Simulation summary

Compound	Symmetry	System	Method	Result
ZnCr(BO3)2	#148	start: HSE06	DFT (HSE06)	HSE06 band gap before the G0W0 quasiparticle correction 1.91 eV
L10 VRh	-	-	r²SCAN	net magnetization 0.00 Bohr magnetons per atom
Li2ZnF4	#227	-	r²SCAN	theoretical density 3.65 g/cm3; E_compound − E_competing phases 24 meV atom⁻¹; cohesive energy per atom 4.06 eV atom⁻¹
Ti6PdAu	#200	-	r²SCAN	highest magnetic moment on any atom 0.31 μB; spontaneous magnetization 0.00 T; magnitude of the spin polarisation P at the Fermi energy 0.00 %; energy by which FM order is favored over the best competing order -7 meV per magnetic atom